Computed values

Crystal, Space group, Case, Method, Remark, Result
KNdW2O8, C2/m, "(010) surface, ending in Nd over 2 O and W", DFT-r2SCAN, 4f levels left out, filled surface states above valence top 0.21 eV; empty surface states below conduction bottom 0.15 eV; tensile surface stress averaged over directions -0.2 N/m
BaSrVF6, P-31c, "(10-10) surface, ending in Sr (out of SrVF2) over 2 F, VF2 (out of SrVF2) and 2 F", r²SCAN+U, -, filled surface states above valence top 0.62 eV; tensile surface stress averaged over directions 0.2 N/m